{"formula": "Ni₄Au₂Sn₇", "case": "(001)-oriented film, thickness t ≈ 8 Å (ordered-cell indices)", "xc": "PBEsol", "D(E) averaged from about 0.2 eV below to about 0.2 eV above E_F [states/eV per atom]": 0.633}
{"formula": "Cu₂Sn", "sg": "P4/nmm", "case": "bismuth substituting for tin (BiSn), 1 of 8 replaced", "xc": "mBEEF", "D(E) averaged from about 0.4 eV below to about 0.4 eV above E_F [states/eV per atom]": 0.307}
{"formula": "MoNiCuAl", "sg": "P4mm", "case": "silver substituting for copper (AgCu), 25% Ag-doped", "xc": "vdW-DF-cx", "D(E) averaged from about 0.4 eV below to about 0.4 eV above E_F [states/eV per atom]": 0.576}
{"formula": "Sc₄Ag₂HgAl", "sg": "C2/m", "xc": "r²SCAN+D3(BJ)", "D(E) averaged from about 0.4 eV below to about 0.4 eV above E_F [states/eV per atom]": 0.759}
{"formula": "La4AsTe3", "sg": "I4/mmm", "xc": "r²SCAN+rVV10+SOC", "D(E) averaged from about 0.4 eV below to about 0.4 eV above E_F [states/eV per atom]": 0.554}
{"formula": "Sn₂PtS₆", "sg": "C2/m", "case": "two-dimensional (2D) nanosheet, 2 layers thick", "xc": "r²SCAN+D3(BJ)", "average nearest-neighbor distance [Å]": 2.464, "thickness between the outermost atoms [Å]": 8.775, "average layer-to-layer distance [Å]": 5.785}
{"formula": "YPt₂Sn", "sg": "P6₃/mmc", "case": "(10-10)-oriented surface, 3.9 Å thick layer", "xc": "HSE06", "calculated bandgap energy [eV]": 0.00}
{"formula": "TiMo₃Se₄Te₄", "sg": "P3m1", "case": "sulfur substituting for selenium (SSe) (site 2 of 4), 1 of 12 replaced", "xc": "mBEEF", "remark": "doubtful: it includes the strain energy of another functional's geometry", "ΔE_sub [eV]": -0.24}
{"formula": "WP₂", "sg": "C2/m", "case": "antimony substituting for tungsten (SbW), 1 of 12 replaced", "xc": "r²SCAN-L", "remark": "doubtful: it includes the strain energy of another functional's geometry", "ΔE_sub [eV]": 4.03}
{"formula": "TaNi2S3", "sg": "P21/m", "case": "sheet, 2 layers", "xc": "r²SCAN+D3(BJ)", "D(E) averaged from about 0.2 eV below to about 0.2 eV above E_F [states/eV per atom]": 0.650}
{"formula": "Y₃Pt₂AgIn₃", "sg": "P-62m", "case": "(10-10)-oriented surface, 13.3 Å thick layer", "xc": "r²SCAN+rVV10+SOC", "D(E) averaged from about 0.2 eV below to about 0.2 eV above E_F [states/eV per atom]": 0.587}
{"formula": "Sr₈Sb₅Te", "sg": "I-4", "case": "neutral missing antimony atom (VSb) (site 2 of 2), supercell size: 28 atoms", "xc": "GAM", "D(E) averaged from about 0.4 eV below to about 0.4 eV above E_F [states/eV per atom]": 0.173}
{"formula": "MgPd3P", "sg": "P21/m", "case": "(010) surface, 5.9 Å film", "xc": "HSE06", "D(E) averaged from about 0.2 eV below to about 0.2 eV above E_F [states/eV per atom]": 0.322}
{"formula": "Pt₂Ni₃", "sg": "R-3m", "xc": "PBEsol+DMFT", "largest paramagnetic-state d-shell local moment at long times [μ_B]": 0.472, "largest instantaneous d-shell magnetic moment [μ_B]": 1.059}
{"formula": "AcHO2", "sg": "P21", "xc": "MS2", "m_e* [m₀]": 0.39}
{"formula": "NbV3Te8", "sg": "R-3m", "case": "sheet, 1 layer", "xc": "r²SCAN+D3(BJ)", "D(E) averaged from about 0.2 eV below to about 0.2 eV above E_F [states/eV per atom]": 0.600, "electron spin polarization in an energy window around E_F [%]": 44.36, "largest on-site spin moment [μ_B]": 1.692}